Simulation summary

Task: estimate the PBEsol on HSE06 geometries result for the point defect Os<sub>Sn</sub> in rutile SnO<sub>2</sub> [P4<sub>2</sub>/mnm, No. 136] (charge +1, spin 3/2, about D2h symmetry, nucleus: Sn with 6 O at 2.05 to 2.13 Å, 3.74 Å from the atom with the most spin, mean of 4 alike).
Answer: local spin population from Voronoi analysis 0.004 electrons

Q: What does rev-vdW-DF2 give for SiH<sub>4</sub> on Si-precovered (13.7 nm⁻²), Si-terminated NbSi<sub>2</sub>(10-12) (slab area 1.53 × 10⁻¹⁴ cm² per cell) (remark: this method missed its lab check on clean surfaces; an adsorbed state may be short-lived; the layer has a lower arrangement that the search missed; it binds differently on the clean surface)?
A: The coverage-induced change in adsorption energy from the clean surface (positive if weaker) is 0.56 eV.

Task: estimate the DFT-HSE06 result for F on N's site with added H near the interface of Al2O3 on GaN(0001) (6.2 Å into the GaN from interface 1, the Ga face, (0001), of GaN against Al2O3) (remark: one site in one model; not checked against measurements).
Answer: E<sub>b</sub>(H) at constant q = +1 (vs. free H atom, E<sub>b</sub> > 0 means bound) 2.62 eV, binding energy relative to an isolated H atom (positive if bound) with the Fermi level at the valence band maximum of GaN 2.45 eV, E<sub>bind</sub>(H) (isolated-atom reference, exothermic positive, E<sub>F</sub> at midgap of GaN) 1.38 eV and E<sub>b</sub> vs. free H atom (E<sub>F</sub> = E<sub>c</sub> of GaN, > 0 if bound) 1.81 eV

Task: estimate the RPBE-D3//r2SCAN+rVV10 result for BCl3 adsorbed on fluorinated α-Al2O3(0001), with 5.1 terminal F and 5.1 bridging F per nm² (coverage 0.73 per nm², intact) (remark: not checked against measurements; at best metastable, as a reacted form is lower in r2SCAN+rVV10).
Answer: ΔE<sub>ads</sub> (negative means binding) -0.17 eV

Task: estimate the DFT-HSE06 result for the C<sub>O</sub>-N<sub>O</sub> complex in ferroelectric orthorhombic HfO<sub>2</sub> (minimum-energy configuration at every charge state) (remark: the supercell may bias an open shell's anisotropy; not checked against measurements).
Answer: lowest principal value of the force dipole tensor at defect charge q = 0 (positive when it dilates the crystal) -12.0 eV, second-largest principal component of the elastic dipole tensor for charge state 0 (positive if the defect expands the lattice) 7.5 eV and elastic dipole tensor, max. principal value (q = 0, > 0 for expansion) 18.3 eV

Q: What does r2SCAN ΔSCF on HSE06 geometries give for a Zn atom (bonded to 4 O at 1.93 to 2.18 Å; 5.1 Å from the defect's centre; 2.1 Å into the amorphous SiO2 from the interface) at an O vacancy with added H (charge +3; 3.0 Å into the amorphous InGaZnO4 from the interface) in a stack of a-SiO<sub>2</sub> on a-InGaZnO<sub>4</sub> (remark: atoms' shifts narrowly missed their lab check; one small model of the interface; includes a wider rearrangement of the stack; an unsure alignment; atoms move off their sites; the passivant doesn't stay bonded at the defect; a final state kept from drawing electrons into an empty level)?
A: The Zn 2p core-level shift (CLS) referenced to the same atom in the defect-free cell is 2.70 eV.

Q: What does DFT-HSE06 give for the point defect Au<sub>Nb</sub> in ferroelectric LiNbO<sub>3</sub> [R3c, No. 161] (remark: this charge state isn't settled)?
A: The nearest-neighbor Au-O distance (charge state +4) is 1.92 Å, the distance of the Au atom from the lattice site, charge +4 is 0.56 Å, the nearest-neighbor Au-O distance (charge state +3) is 1.95 Å, the distance of the Au atom from the lattice site, charge +3 is 0.29 Å, the nearest-neighbor Au-O distance (charge state +2) is 1.94 Å and the distance of the Au atom from the lattice site, charge +2 is 0.25 Å.

Task: estimate the DFT-PBEsol result for the band of the rock of CH3 bonded to Si (the 2nd highest in wavenumber of 3 such; one mode per cell) at the reacting site before the step O-H* + HfCl4 → O-HfCl3* + HCl on (101)-oriented α-cristobalite SiO<sub>2</sub> with 2.4 O–TMS and 2.4 OH surface groups per 100 Å² (computational cell 1.6 nm² in area) (remark: such values missed their lab check in r2SCAN+rVV10; one of several forms of this termination; less sure, as it couples to atoms that were held).
Answer: ν̃_harm 713 1/cm

Task: estimate the RPBE on rescaled r2SCAN geometries result for a freestanding nanowire (growth direction [0001], diameter 0.42 nm) of Ni<sub>2</sub>Al<sub>3</sub> [P-3m1, No. 164] (5 atoms/cell, cell formula Al<sub>3</sub>Ni<sub>2</sub>) (remark: not checked against measurements; run without spin, though it may be magnetic).
Answer: energy per atom relative to the bulk crystal at 0 K 1.386 eV/atom and excess energy normalized by the nominal surface area at 0 K 1.67 J/m2

Task: estimate the PBEsol ΔSCF on r2SCAN+rVV10 geometries result for a C atom (in C4H12NSi; bonded to 3 H and C; one of 2 alike) of the adsorbed product of the step N-H* + SiH2(NEt2)2 → N-SiH2(NEt2)* + HNEt2 on TiN(111), with a full layer of NH in the places of the next N (coverage 1.08 per nm²) (remark: not checked against measurements; an idealized termination; the product may have lower forms; the hole is probably overscreened in this small cell; a charge-transfer final state, so the main line may lie higher).
Answer: core-level C 1s binding-energy shift (relative to C bonded to 3 H and C in gaseous SiH2(NEt2)2, after adding the adsorbate-free surface's work function) -1.40 eV

Q: What does HSE06-D3(BJ)//r2SCAN+rVV10 give for the etch step (*N)3Si(OH) + H2O(g) → (*N)2Si(OH)2 + *NH (H2O breaking the Si-N back bond) on amorphous Si3N4 with 4.3 NH2 and 4.3 NH per nm² (at the Si that starts bonded to O at 1.65, N at 1.74, N at 1.75 and N at 1.77 Å, whose 1.77 Å bond breaks, 1.16 nm² cell) (remark: r2SCAN+rVV10 missed its lab check on barriers; a lower path may exist; its edge-sharing tetrahedra may be unusually reactive; one patch of a glass that a learned potential made; one site of one small amorphous model; the surface is metastable, as it has a lower form)?
A: The activation barrier relative to the adsorbed reactants is 2.33 eV, the E<sub>TS</sub> (relative to separated reactants) is 1.72 eV and the reverse barrier is 1.01 eV.

Q: What does PBE0-D3(BJ)/SMD//B3LYP-D4 give for the aqueous cleavage of the Si-F bond of Si(SiH3)3-F (a cluster model of silicon after a halogen's etch) by acid hydrolysis with H3O⁺ (6 further explicit waters, etchant at 1 mol/L, direct path with no adduct) (remark: this method missed its lab check; the change with temperature is unreliable; probably too high, as the hydronium must stay beside the bond)?
A: The log10(k<sub>Eyring</sub>/s⁻¹) per bond at 80 °C with 1 mol/L etchant is 2.3 and the log10(k<sub>Eyring</sub>/s⁻¹) per bond at 160 °C with 1 mol/L etchant is 2.7.